SnCuAu2 (R3m, No. 160) ((10-10)-plane biaxial strain: -0.5%) was studied in DFT-HSE06, where its calculated band gap equals 0.00 eV.
Ca3SrS4 (R-3m, No. 166) was studied in SevenNet-0 (machine-learned potential) (remark: without LO-TO splitting), where its highest zone-center phonon equals 298 cm-1.
Mg3CdS2Te2 (Pm, No. 6) was studied in DFT-r2SCAN, where its hole mass (harmonic mean over directions) equals 0.467 m_e.
Cu5Mg (Cmmm, No. 65) (lattice parameters set to MgNi5 values) was studied in DFT-PBEsol, where its density of states within about 0.2 eV of the Fermi level equals 0.295 states/eV per atom.